Simulation summary

DFT (LDA) gives cation-codoped polar orthorhombic ZrO2 containing La (6.25% of cation sites) and Nb (6.25% of cation sites) ((001) epitaxial film, biaxial strain of 0%, alloy modelled by one Zr28La2Nb2O64 SQS, spatially uniform switching via a tetragonal structure) (remark: the same calculation in r2SCAN+rVV10 missed its lab check; real films switch at far lower fields) an intrinsic coercive field from the maximum slope of the switching path, forward of 6.6 MV/cm and a homogeneous-switching coercive field from the path's steepest slope, backward of 7.1 MV/cm.
r2SCAN with half a core hole gives an O atom (neighbours In at 2.03 Å (which has 6 O), In at 2.09 Å (5 O), In at 2.16 Å (6 O)) in amorphous In-Ga oxide (In:Ga = 3:1) (defect-free, quenched sample 7, 1 eV broadening, energy scale calibrated to ZnO's measured peak) (remark: not checked against measurements; a learned potential made the glass) a cross section at the 1st of 3 maxima in the O K-edge NEXAFS spectrum of 1.11 Mb, a peak absorption cross section at the oxygen K edge (2nd peak out of 3) of 0.92 Mb and a maximum cross-section of the 3rd of 3 peaks in the O K-edge absorption spectrum of 0.57 Mb.
DFT (r2SCAN) predicts that a Zn atom (bonded to 4 O; 3.47 Å from the defect) at interstitial H (charge -1; as a hydroxyl; nearest metals Ga at 2.5 Å, Ga at 2.5 Å, Ga at 2.8 Å, In at 2.8 Å and In at 3.0 Å) in amorphous In-Ga-Zn oxide (In:Ga:Zn = 1:2:1) (remark: not checked against measurements; a learned potential made the glass; it may ionize in a larger cell; metals trap two of the electrons, and in HSE06 such forms are almost never as stable as charge +1; includes a lasting rearrangement of the glass; without the cell's charged background, about 0.2 eV higher per unit of positive charge; with the core hole its sign may differ) has a Zn 1s binding energy shift without final-state effects, relative to the Zn average in the defect-free film of 0.36 eV and an initial-state chemical shift of the Zn 1s XPS binding energy from the same atom's defect-free value of -0.03 eV.
DFT (PBEsol) predicts that the band of the symmetric C-H stretch of CH2 bonded to C and O (one mode per cell) at the reacting site after the step O-H* + SiMe3(OEt) → O-SiMe2(OEt)* + CH4 on α-cristobalite SiO2(101) surface with 4.9 single silanol groups per nm² (1.6 nm² supercell) (remark: not checked against measurements; the product may have lower forms) has an IR intensity per cell from the dynamic dipole normal to the surface of 29 km/mol.
hybrid DFT (HSE06) gives Fe on Ga's site next to interstitial H in β-Ga2O3 (C2/m) (in its lowest form at each charge) (remark: the supercell may bias an open shell's anisotropy; not checked against measurements) a CTL (+1/0) referenced to the valence band edge, cell volume changed hydrostatically by -1.5% of 3.104 eV, a CTL (+1/0) referenced to the valence band edge, cell volume changed hydrostatically by +1.5% of 3.046 eV, a Fermi level above EV at which the stable charge state changes between +1 and 0, with -2% biaxial strain in the (001) plane of 3.217 eV, a Fermi level above EV at which the stable charge state changes between +1 and 0, with +2% biaxial strain in the (001) plane of 2.869 eV, an ε(+1/0) − E_VBM under [100] uniaxial stress at -1% strain of 3.096 eV and an ε(+1/0) − E_VBM under [100] uniaxial stress at +1% strain of 3.054 eV.
DD-PBE0 on HSE06 geometries predicts that Bi on Si's site next to Pt on Si's site in diamond cubic Si (Fd-3m) (charge 0, spin 1/2, about Cs symmetry, nucleus: Si with 4 Si at 2.35 to 2.36 Å, 5.6 Å from the atom with the most spin) (remark: the ground state is unsure) has a site spin magnetisation (Voronoi-cell integration) of 0.031 electrons.
r2SCAN+rVV10 predicts that the clean rutile SnO2(110) surface with 3.1 H nm⁻² adsorbed (surface unit cell of 1.29 nm²) (remark: a rebuilt layer, which a real surface needn't reach; electrons probably enter the slab's conduction band, so it's sensitive to the cell and method; sensitive to the slab's thickness) has a nbb,broken per simulation cell of 3.
binary-encounter-Bethe (BEB) theory on G0W0 levels//ωB97X-D3(BJ) gives gaseous AlH(NHMe) (name: hydrido(methylamido)aluminium) (remark: not checked against measurements) a rate coefficient for ionization by electron impact (Maxwell–Boltzmann distribution, k_BT_e = 2 eV) of 6.1e-16 m³/s, a rate coefficient for ionization by electron impact (Maxwell–Boltzmann distribution, k_BT_e = 3 eV) of 3.7e-15 m³/s, a rate coefficient for ionization by electron impact (Maxwell–Boltzmann distribution, k_BT_e = 5 eV) of 1.9e-14 m³/s and a rate coefficient for ionization by electron impact (Maxwell–Boltzmann distribution, k_BT_e = 10 eV) of 8.1e-14 m³/s.
PBEsol on r2SCAN+rVV10 geometries gives rutile TiO2 with 2 W for Ti and 1 Ti vacancy in 16 formula units (lowest arrangement found, stress-free, space group Fmmm, the ideal rutile cell's axes a ≤ b) (remark: not checked against measurements) an average oxygen Born charge along a of -3.03 e, an average Born effective charge of O along the b axis of -3.03 e and a mean Z*cc(O) of -3.41 e.
HSE06-D3//r2SCAN+rVV10 predicts that BCl3 adsorbed on fluorinated α-Al2O3(0001), with 5.1 terminal F and 5.1 bridging F per nm² (coverage 0.73 per nm², reacted: split into BCl2 (on F) and Cl (on Al), 1 B-Cl bond opened) (remark: not checked against measurements; other products may be lower) has a reactive adsorption energy relative to the gas-phase molecule (negative = exothermic) of -0.90 eV.
r2SCAN molecular dynamics predicts that the recoil ejection of Mo from the surface of surface obtained by adding 7.6 N atoms per nm² to bare Mo(100) (out-of-plane outward kick to Mo, recoil energy 7.991 eV, surface bonds 9 Mo-Mo and 4 Mo-N, 0.35 Å below the highest atom, 0.79 nm² cell, T 0 K, one MD run) has a site-projected magnetic moment of the Mo (atomic spheres) at 14.45 fs of 1.64 μ_B, a site-projected magnetic moment of the Mo (atomic spheres) at 26.89 fs of 2.68 μ_B, a site-projected magnetic moment of the Mo (atomic spheres) at 43.38 fs of 3.35 μ_B, a site-projected magnetic moment of the Mo (atomic spheres) at 63.03 fs of 4.02 μ_B, a site-projected magnetic moment of the Mo (atomic spheres) at 88.29 fs of 4.37 μ_B and a site-projected magnetic moment of the Mo (atomic spheres) at 119.17 fs of 4.45 μ_B.
rev-vdW-DF2 gives an ordered monolayer of the phosphonic acid C8H19O3P (R-PO(OH)2 → RPO3* + H2, R = octyl) on clean Ag(111) (Γ = 4.63 molecules nm⁻², 1/cell) (remark: this kind of calculation missed its lab check; such tilts were far too large) a polar angle of the tail axis measured from the substrate normal of 39 degrees.